Within PBEsol+DMFT, an Al$_{2}$Mn$_{2}$V$_{3}$(10$\bar{1}$1) slab in R$\bar{3}$m (7.0 Å thick) is found to have a largest long-lived d-shell local moment in the paramagnetic state of 2.706 Bohr magnetons and a largest instantaneous d-electron local moment of 3.102 Bohr magnetons.
A Sb substitutional on S in orthorhombic CoNa2S2 in Ibam (sublattice concentration 1/12) was studied in PBEsol+DMFT, where its largest long-lived d-shell local moment in the paramagnetic state equals 1.817 Bohr magnetons and its largest instantaneous d-electron local moment equals 2.049 Bohr magnetons.
Within PBEsol+DMFT, a neutral vacancy on the niobium sublattice (14-fold site) in Nb$_{6}$CP$_{2}$ in C2/m (27 atoms/cell) is found to have a largest long-lived d-shell local moment in the paramagnetic state of 0.104 Bohr magnetons and a largest instantaneous d-electron local moment of 1.736 Bohr magnetons.
Within PBEsol+DMFT, Ni$_{4}$PdPt$_{2}$ in R3m is found to have a largest long-lived d-shell local moment in the paramagnetic state of 0.572 Bohr magnetons and a largest instantaneous d-electron local moment of 1.073 Bohr magnetons.